Simulation summary

| compound | system | theory | remark | result |
|---|---|---|---|---|
| gas-phase reaction CF3OCHF2⁻ (weakly bound complex) → CF3OCF2⁻ + H | parent molecule: difluoromethyl trifluoromethyl ether | ωB97M-V//ωB97X-D3(BJ) | not checked against measurements | dissociation energy (T = 0 K) 2.59 eV |
| distorted form of the adsorbate-free c-TaN(100) surface | Si atom (in H2ISi; bonded to 2 H and I, and to Ta of the surface) of reacted SiH2I2 (split into H2ISi (on Ta) and I (on Ta)), at a coverage of 0.65/nm² | r2SCAN ΔSCF on r2SCAN+rVV10 geometries | its lab check passed, but had no case like this; the thin slab distorts; the surface is metastable, as it has a lower form; the slab is probably too thin, so it may be 0.4 eV off; other products may be lower | Si 2p3/2 core-electron binding energy (CEBE) from E_F on a scale anchored to one measured line 100.14 eV |
| amorphous phase of In-Ga-Zn-O with 2:1:1 cation stoichiometry | In atom (bonded to 5 O; 2.60 Å from the defect) at interstitial H (charge -1; as H on metal; nearest metals Zn at 1.5 Å, Ga at 2.1 Å, In at 2.6 Å, In at 3.2 Å and Ga at 3.5 Å) | LAK on r2SCAN geometries | such values missed their lab check, which had only other elements; a learned potential made the glass; usually not the lowest form at this charge | QCC C_Q for In-115 -229 MHz |
| B19 MoRh | - | PBEsol + Boltzmann transport | the same calculation in r2SCAN missed its lab check; the lattice has imaginary phonons at 295 K in one or more functionals | ρ_a(673 K), phonon-limited 27.3 uOhm cm; electron-phonon resistivity at 673 K along [010] 23.0 uOhm cm; phonon-limited electrical resistivity along c at 673 K 27.1 uOhm cm; average electrical resistivity over crystal directions at 673 K, phonon scattering only 25.6 uOhm cm |
| polar o-phase (Pca21) ZrO2 containing uncompensated O vacancies at a site concentration of 1.56% | homogeneous switching, Pca2_1 → Pbcm → Pca2_1 with O crossing the cation planes, stress-free Zr32O63 cell | r2SCAN+rVV10 | this method missed its lab check; real films switch at far lower fields | intrinsic switching field from the maximum slope of the energy path, forward 13.1 MV/cm; intrinsic coercive field from the maximum slope of the switching path, backward 12.9 MV/cm |
| gaseous ZnEt2(AsH3) | name: (arsine)diethylzinc | r2SCAN-D4//ωB97X-D3(BJ) | not checked against measurements | vertical IE 7.91 eV; adiabatic ionization potential 7.28 eV |
| 3C-SiC | complex formed by a vacancy on the Si sublattice and H at an interstitial site, 3C polytype, charge 0, spin 3/2, about C3v symmetry, nucleus: C with 4 Si at 1.88 to 1.89 Å, 2.91 Å from the atom with the most spin, mean of 6 alike | DD-PBE0 on HSE06 geometries | a state with opposed spins is lower; not HSE06's ground state | isotropic ¹³C hyperfine coupling constant 5.73 MHz; dipolar ¹³C hyperfine coupling constant T (A∥ = a_iso + 2T) 1.62 MHz; net spin within the atom's Voronoi cell 0.043 electrons |
| Al interstitial in a-TeO2 | E_F at midgap | PBEsol on r2SCAN geometries | not checked against measurements; a learned potential made the glass | thermodynamically stable charge state 3 e |
| freestanding anatase (I41/amd) TiO2 (100) slab with 8 cation layers | under +2% biaxial strain, clean surfaces | r2SCAN on r2SCAN+rVV10 geometries | not checked against measurements | surface energy per unit area (mean of both faces, relative to the equally strained crystal) 0.82 J/m²; vacuum-level difference ΔE_vac between the two sides (absolute value) 0.00 eV |
| the reactant complex of the gas-phase ligand exchange MoO2I2 + Al(CH3)3 → MoO2(CH3)I + Al(CH3)2I | singlet | ωB97X-D3(BJ) | - | Mo–I distance (bond broken in the reaction) 2.55 Å; Mayer bond order of the Mo–I bond broken in the reaction 1.21; Al–C distance (bond broken in the reaction) 1.98 Å; Mayer bond order of the Al–C bond broken in the reaction 1.01; Mo-C bond distance (bond that forms during the reaction) 3.59 Å; Mayer bond index of the Mo-C bond that the reaction creates 0.04 |
| elementary step RuO4* → RuO3* + O* on NH-covered Ru(0001) with 5.9 preadsorbed NH per nm² | 1.02 nm² of surface per periodic cell | optB88-vdW//rev-vdW-DF2 | the same calculation in rev-vdW-DF2 missed its lab check on clean surfaces' barriers; the clean surface's value is doubtful | change in transition-state energy from the clean surface, with both energies relative to the gas 0.56 eV |
| solid Sn(C7H15N2O)2 (C7H15N2O has SMILES CN(C)C([O-])=NC(C)(C)C) | molecular crystal, space group P-1, Z = 2 in the primitive cell | r2SCAN+rVV10//rev-vdW-DF2 | the same calculation in rev-vdW-DF2 missed its lab check on differences between like compounds; melting and decomposition are ignored | log10 of the vapor pressure in Pa at 25 °C -4.4; log10 of the vapor pressure in Pa at 75 °C -1.2; log10 of the vapor pressure in Pa at 125 °C 1.1; log10 of the vapor pressure in Pa at 175 °C 3.0; temperature giving 1 Torr saturation vapor pressure over the solid 424 K |